Computed values

With PBE+U, we obtain for FeIn₃Mn₂O₉ (space group Cmc2₁, #36) a magnetic moment per atom of 0.00 μB/atom.

Calculations on MnO₉Ti₃Tl₂ (space group C2/m, #12) with PBE+U yield a magnetic moment per atom of 0.20 μB/atom.